Computed values

crystal; space group; system; functional; remark; vertical luminescence energy for conduction-band electron capture, initial defect charge 0 [eV]; vertical electron photoionization energy of the defect in charge state -1 [eV]
hexagonal lanthanum oxide; P-3m1; C(O), total magnetization (μB): 2 for q = 0, 1 for q = -1; HISS; such values missed their lab check; 1.41; 2.97